{"formula": "SnGe₂", "sg": "Pmm2", "case": "In-for-Sn substitution (site 2 of 4), 1-in-8 replacement", "xc": "HSE06", "electronic density of states near the Fermi level (within about 0.4 eV) [states/eV per atom]": 0.073}
{"formula": "Sn₂LaLi", "sg": "Cmcm", "case": "Lu-for-La substitution, 25% Lu doping", "xc": "HSE06", "remark": "doubtful: the cells may differ in a second way, such as a distortion that only some of them made, so their differences needn't come from the stated change", "electronic density of states near the Fermi level (within about 0.4 eV) [states/eV per atom]": 0.214}
{"formula": "ordered Hf₀.₈₇₅Ti₀.₁₂₅C", "sg": "C2/m", "case": "neutral Ti on the Hf site (site 1 of 4), supercell size: 32 atoms", "xc": "HSE06", "electronic density of states near the Fermi level (within about 0.4 eV) [states/eV per atom]": 0.101}
{"formula": "LaPdTl", "sg": "P31m", "case": "Pb substituting for Tl, 1 in 9", "xc": "HSE06", "electronic density of states near the Fermi level (within about 0.4 eV) [states/eV per atom]": 0.517}
{"formula": "orthorhombic Cu2GeSe3", "sg": "Imm2", "case": "Si substituting for Cu, 1 in 10", "xc": "LDA", "remark": "doubtful: the average over energy may be far from the value at the Fermi level itself, and can even change the other way", "electronic density of states near the Fermi level (within about 0.4 eV) [states/eV per atom]": 0.209}
{"formula": "Ga₂InZr₂", "sg": "P4/mbm", "xc": "SOGGA11", "electronic density of states near the Fermi level (within about 0.4 eV) [states/eV per atom]": 0.529}
{"formula": "Pt2Bi3Te", "sg": "P-3", "case": "Br substituting for Te, 1 in 6", "xc": "optB88-vdW", "electronic density of states near the Fermi level (within about 0.4 eV) [states/eV per atom]": 0.465}
{"formula": "Sr2Rh3Sn", "sg": "R-3m", "case": "Bi substituting for Sn, 1 in 4", "xc": "HSE12s", "electronic density of states near the Fermi level (within about 0.4 eV) [states/eV per atom]": 0.396}